First-principles data

formula; space group; case; theory; density of states N(E) averaged over approximately E_F ± 0.2 eV [states/eV per atom]
Ca4AuSnN2 (110); Amm2, No. 38; 7.1 Å thick film; v2-sregTM; 0.463
TaNb5Ru6 (010); Immm, No. 71; 10.3 Å thick film; r2SCAN; 0.645